Computed values

| formula | case | theory | remark | result |
|---|---|---|---|---|
| Ir_3 adsorbed on TMS-functionalized α-cristobalite SiO2(101) (2.4 O-TMS and 2.4 OH groups per nm²) | best structure from the search, no reaction with the substrate | r2SCAN+rVV10 | this method missed its lab check; may include a change of the surface itself; an atom lies within the surface; rests on an intact structure that is metastable against reacting with the surface | energy gain per atom on clustering of isolated adatoms (positive if clustering is favourable) 1.80 eV; energy to remove one atom from the cluster as an isolated adatom 3.41 eV; E_form per atom (vs. bulk metal) 3.93 eV; E_b/n relative to isolated gas-phase atoms (positive = bound) 3.65 eV |
| Ru_4 cluster on TiN(111) with O at 100% of the next-layer N sites | best structure from the search, no reaction with the substrate | GGA-PBEsol | the same calculation in r2SCAN+rVV10 missed its lab check; an idealized termination | energy gain per atom on clustering of isolated adatoms (positive if clustering is favourable) 0.87 eV; energy to remove one atom from the cluster as an isolated adatom 2.98 eV; E_form per atom (vs. bulk metal) 3.18 eV; E_b/n relative to isolated gas-phase atoms (positive = bound) 4.58 eV |
| 3-atom Ti cluster on CH3-covered Si(111) with full coverage of one CH3 on each top-layer Si atom | best structure from the search, no reaction with the substrate | r2SCAN+rVV10 | this method missed its lab check; an atom lies within the surface; includes the cost of raising sunken adatoms to the surface; rests on an intact structure that is metastable against reacting with the surface | energy gain per atom on clustering of isolated adatoms (positive if clustering is favourable) -0.59 eV |
| Ir2/Cu(111) | best structure from the search, no reaction with the substrate | r2SCAN+rVV10 | this method missed its lab check | energy gain per atom on clustering of isolated adatoms (positive if clustering is favourable) 0.86 eV; energy to remove one atom from the cluster as an isolated adatom 1.72 eV; E_form per atom (vs. bulk metal) 2.53 eV; E_b/n relative to isolated gas-phase atoms (positive = bound) 5.05 eV |